Formula, Space group, System, Method, Result
(310) BaAl2Se4 surface, "P4/nbm, #125", "outermost layer 0.5 Se (out of 2 Se), subsurface half a layer of Ba, 0.5 Se (out of 2 Se), half a layer of Al, 1.5 Se (out of 2 Se), half a layer of Ba, 1.5 Se (out of 2 Se) and 2 Al", r2SCAN+rVV10, perpendicular relaxation of the outermost selenium atoms away from the slab's central plane 0.03 angstrom
(010) Li(O2)4 surface, "P2/m, #10", "outermost layer half a layer of O, subsurface 2 O and LiO2", r2SCAN+rVV10, work function φ 5.6 eV
(001) double perovskite lanthanum zinc titanate surface, -, "outermost layer half a layer of La2O2, subsurface 2 O, ZnTi, 2 O, La2O2 and 2 O, from the bulk band edges", hybrid DFT (HSE06), E_vac − E_VBM 4.7 eV
(0001) Y8P3Te4S surface, "R-3m, #166", "outermost layer half a layer of Te, subsurface 4 Y", r2SCAN+rVV10, surface energy γ̄ (mean of top and bottom surfaces) 1.20 J/m^2; average tensile surface stress (τ11 + τ22)/2 0.9 N/m